Calculated properties

Calculations on a substitutional W impurity at the Ti site in Ir1 Si1 Ti1 in P31m, No. 157 (substituted fraction x = 1/9) with rev-vdW-DF2 yield a DOS within ~0.4 eV of E$_{F}$ of 0.649 states/eV per atom.
Calculations on InNiGe in F-43m with PET-OMat-S (machine-learned potential) yield a V/N of 18 A^3/atom.
With r²SCAN+rVV10, we obtain for Ca substituting for Ti in 1T-TiSe2 in P-3m1 (1 in 9) (remark: doubtful: the average over energy may be far from the value at the Fermi level itself, and can even change the other way) a DOS within ~0.4 eV of E$_{F}$ of 0.267 states/eV per atom.
Calculations on a substitutional Nb impurity at the W site in a sheet of Ag2 Se4 W1 (substituted fraction x = 1/4) with DFT (r2SCAN) yield a vacuum work function of 5.7 eV.
With mBEEF, we obtain for ZrMoGe in Pnma (remark: doubtful: it includes the strain energy of another functional's geometry) a formation energy per atom of -0.7 eV per atom.
Calculations on a neutral O monovacancy in Au1 O1 in C2/c, No. 15 (32-atom supercell, O-rich conditions) with MACE-MPA-0 (machine-learned potential) yield a defect formation energy of 1.5 eV.
Calculations on In2 La1 Pd4 in I4/mmm, No. 139 with MACE-MPA-0 (machine-learned potential) yield a lowest q = 0 optical phonon frequency ν$_{opt}$ (minus sign if imaginary) of 54.29 1/cm.
Calculations on the (100) Al1 Cu2 In1 S2 Se2 surface in C2, No. 5 (film thickness 8.3 Å) with DFT-LDA yield an EA of 3.9 eV.
Calculations on SrCa3Ge2S8 in C2 with hybrid DFT (HSE06) yield an energy of mixing ΔE$_{mix}$ (reference states: Ca$_{2}$GeS$_{4}$ and Sr$_{2}$GeS$_{4}$, both in space group Fddd) of 2.622 meV/atom.
Calculations on the (100) Fe1 Mo1 Ni1 Rh1 surface in I$\bar{4}$m2, No. 119 (film thickness 7.3 Å) with DFT (PBEsol) yield a vacuum work function of 4.7 eV.
Calculations on Mg1 Pt2 Y1 in P4/mmm, No. 123 with hybrid DFT (HSE06) yield a DOS within ~0.2 eV of E$_{F}$ of 0.213 states/eV per atom.
Calculations on Cu1 Pt4 in I4/m, No. 87 with v2-sregTM yield a DOS within ~0.4 eV of E$_{F}$ of 1.087 states/eV per atom.
With PBEsol+SOC, we obtain for a 2D sheet of chromic chloride (CrCl$_{3}$) an IP of 6.5 eV.
Calculations on a substitutional Si impurity at the Al site in Al2 Y3 Zn1 in P4/mmm, No. 123 (substituted fraction x = 1/8) with DFT (r2SCAN) yield a unit-cell edge length a of 3.559 Å, a c-axis lattice parameter of 10.87 Å, a mean dopant-site bond length (CN = 8) of 3.084 Å and a relative change in mean atomic volume of -0.733 %.
Calculations on a sheet of Hf3SSe2Te3 in R3 (1 layer) with r²SCAN+D3(BJ) yield an avg. NN distance r$_{NN}$ of 2.678 Å, a thickness d from the bottommost to the topmost atom of 3.299 Å and a unit-cell edge length a of 6.657 Å.
Calculations on neutral antisite Ni on the In sublattice in Ag1 In4 Ni1 in P4/mmm, No. 123 (24-atom host supercell, chemical potentials taken from the elemental phases) with DFT-LDA (remark: doubtful: it includes the strain energy of another functional's geometry) yield a defect formation energy of 1.5 eV.